DFT results

Q: What does GW (G0W0 from PBE) give for ZnSiN2 [R3m]?
A: The computed E_gap is 2.0 eV.

Q: What does GGA-PBEsol give for Ni3Fe2 [R-3m]?
A: The computed E_gap is 0.0 eV.